Computed values

Crystal & Symmetry & Case & Method & Remark & Result & measured \\
\hline
trigonal EuCdZnP₂ & No. 156 & - & MACE-MPA-0 (machine-learned potential) & - & formation energy -0.66 eV atom⁻¹ & - \\
hexagonal CoSb₆Te₂ & No. 189 & - & r2SCAN & without LO-TO splitting & highest-frequency Γ mode without LO–TO splitting 138 cm^-1 & - \\
cubic LiI & No. 225 & - & r2SCAN & - & formation energy -1.50 eV atom⁻¹ & formation enthalpy = -64.6 kcal/mol, or -1.4 eV/atom (NaCl type, 298 K) \\
Pb3SnTi2O9 & Cmmm & at 1.5 GPa & r2SCAN & - & longest Sn bond length in the first coordination shell 2.052 Å; relative volume change -0.826 % & - \\
monoclinic ordered GeSe₀.₈Te₀.₂ & No. 12 & under an applied pressure of 1 GPa & r2SCAN & doubtful & shortest center-to-vertex distance in the Ge coordination polyhedron 2.712 Å; longest Ge bond length in the first coordination shell 2.928 Å & - \\
tetragonal NbCrN₂ & No. 123 & uniaxially strained by +3% along [100] & r2SCAN & - & net spin moment 0.65 μ_B/atom & - \\
trigonal Ga₃P₂Sb & No. 156 & - & PET-MAD-S 1.6 (machine-learned potential) & - & mean atomic volume 22.9 Å³ per atom & - \\
MoSnS4 & P-4m2 & - & MACE-MPA-0 (machine-learned potential) & doubtful & mean atomic volume 19.6 Å³ per atom & - \\
trigonal ordered WTaS₀.₅Se₃.₅ & No. 156 & - & rev-vdW-DF2 & - & mean atomic volume 21.0 Å³ per atom & - \\
monoclinic Sc₆InN₇ & No. 12 & - & HSE06 & - & calculated VBM–CBM gap 1.52 eV & - \\
tetragonal HfGeO₄ & No. 119 & under an applied pressure of 6 GPa & SevenNet-0+D3(BJ) (machine-learned potential) & without LO-TO splitting & highest-frequency Γ mode without LO–TO splitting 750 cm^-1 & - \\
monoclinic NbVO₅ & No. 8 & - & PBEsol & - & mh* (harmonic average over directions) 2.064 mₑ & - \\
trigonal Li₂MnN₂ & No. 164 & uniaxially strained by +1.5% along [1-100] & PET-OMat-S (machine-learned potential) & - & mean atomic volume 8.5 Å³ per atom & - \\
ZrTaC2 & P3m1 & - & PW91 & - & mean density of states in a window of roughly ±0.4 eV centred on EF 0.266 states/eV per atom & - \\
tetragonal LaMnZn₂ & No. 123 & -2.25% equibiaxial strain in (001) & PBEsol & - & εzz (z normal to the (001) plane) 2.292 % & - \\
monoclinic ordered NiSi₀.₂₅Ge₀.₇₅ & No. 6 & +1.6% equibiaxial strain in (010) & CHGNet 0.3.0 (machine-learned potential) & - & ΔE vs. the undeformed cell 1.572 meV per atom; mean biaxial stress (tension positive) 1.257 GPa & - \\